Calculated properties

Br atom loss from gaseous SiHBrI to form SiHI / r²SCAN-D4//ωB97X-D3(BJ) (remark: not checked against measurements) / bond dissociation energy at 0 K 2.97 eV
Al(111) with one Al atom 2.4 Å below the surface replaced by Ti / BEEF-vdW on rescaled rev-vdW-DF2 geometries (remark: the same calculation in rev-vdW-DF2 missed its lab check on pure metals) / substitution energy (Ti taken from solid Ti, Al returned to solid Al) -1.02 eV / segregation energy (from the like site 4.7 Å deep, negative if this site is favored) 0.24 eV
bare TiN(100) slab, reaction [C4H9O3P]H* + Ru(EtCp)(dmpd) → [C4H9O3P]Ru(EtCp)* + Hdmpd (Ru(EtCp)(dmpd) = (2,4-dimethylpentadienyl)(ethylcyclopentadienyl)ruthenium) at a full inhibitor layer of butylphosphonic acid (bound by BuPO3H2 → PC4H10O3* + ½ H2; 5.6 per nm²), less one molecule per cell,, 1.78 nm² slab cell, gas phase at 10 Pa / transition-state theory on optB88-vdW//r²SCAN+rVV10 (remark: not checked against measurements; from a constrained structure, not a true saddle; the final products' energy is unknown; with estimated vibrations) / log10 of the net rate per site in s⁻¹, ignoring competing reactions (150 °C) -43.3 / log10 of the net rate per site in s⁻¹, ignoring competing reactions (250 °C) -35.3 / log10 of the net rate per site in s⁻¹, ignoring competing reactions (350 °C) -29.9
gas-phase protolysis Ir(Me-amd)(CO)2 + N2H4 → Ir(NH2NH)(CO)2 + HMe-amd, HMe-amd: N,N'-dimethylacetamidine, Me-amd: N,N'-dimethylacetamidinate / transition-state theory with Eckart tunneling on ωB97M-V//ωB97X-D3(BJ) (remark: this method missed its lab check on rates; overstated, as the saddle lies below the reactants) / log10 of the reaction probability per collision (100 °C, high-pressure limit) -7.6 / log10 of the reaction probability per collision (200 °C, high-pressure limit) -5.8 / log10 of the reaction probability per collision (300 °C, high-pressure limit) -5.1 / log10 of the reaction probability per collision (400 °C, high-pressure limit) -5.1
CH<sub>3</sub>CHCH<sub>2</sub> adsorbed on Al-terminated γ-TiAl(110) / RPBE//rev-vdW-DF2 (remark: the same calculation in rev-vdW-DF2 missed its lab check) / adsorption energy (negative if bound) 0.08 eV / formation energy (against CH4(g) and H2(g)) 3.12 eV
MoO<sub>2</sub>Cl<sub>2</sub>* → MoO<sub>2</sub>Cl* + Cl* on Mo(110) precovered with 5.3 H/nm², surface cell area 1.12 nm² / RPBE//rev-vdW-DF2 / energy of the transition state relative to the gas-phase reactant -2.35 eV / energy of the transition state less that on the clean surface, both relative to the gas 0.04 eV
Cl_i defect in amorphous In-Ga-Zn oxide, cation ratio In:Ga:Zn = 5:1:6, at a site where it rests at charge -1 as a chloride ion, with Cl bonded to Zn at 2.42 Å, Ga at 2.69 Å, Zn at 2.75 Å, In at 2.85 Å, Fermi level at the conduction band minimum, against ½Cl2 / HSE06 (relaxed in HSE06) (remark: a learned potential made the glass; not checked against measurements; one site in one model) / formation energy (charge -1) -0.89 eV
dissociative electron ionisation of an isolated PO<sub>2</sub>(OH) molecule into PO(OH)⁺, atomic oxygen and 2 outgoing electrons / ωB97M-V//ωB97X-D3(BJ) (remark: not checked against measurements) / thermochemical threshold energy at 0 K 15.82 eV
decomposition SiHI<sub>2</sub>* → SiHI* + I* over Si-terminated IrSi(011), indexed with b < a < c / harmonic transition-state theory on optB88-vdW//rev-vdW-DF2 (remark: the same calculation in rev-vdW-DF2 missed its lab check on barriers) / log10 of the forward rate constant in s⁻¹ (200 °C) 12.3 / log10 of the forward rate constant in s⁻¹ (300 °C) 12.4 / log10 of the forward rate constant in s⁻¹ (400 °C) 12.5 / log10 of the backward rate constant in s⁻¹ (300 °C, per site at unit coverages) 8.3
ZnInGaO4 (R3m), Na on Zn's site / DD-RSH-CAM (remark: a lower state may be missing; this method missed its lab check on levels) / emission width at 300 K (electron capture at charge 0) 0.69 eV
perovskite-structured BaZrO<sub>3</sub>, orthorhombic Imma film, (110) orientation, biaxial strain of -2% / r²SCAN+rVV10 (remark: not checked against measurements) / mean bond length of Ba 2.912 Å / shortest bond of Ba 2.785 Å / effective coordination number of Ba 11.4 / largest displacement of Ba from its ideal site 0.01 Å / mean bond length of Zr 2.085 Å / shortest bond of Zr 2.066 Å
NH<sub>2</sub> adsorbed on H-terminated Ge(100)-(2×1) with one H per dimer atom, not dissociated, surface concentration 0.78E14 cm-2 / r²SCAN+rVV10 (remark: at best metastable, as a reacted form is lower in r2SCAN+rVV10; a bond of the surface opens) / shortest bond from adsorbate N to surface Ge 1.86 Å / largest change in N-H bond length on adsorption -0.011 Å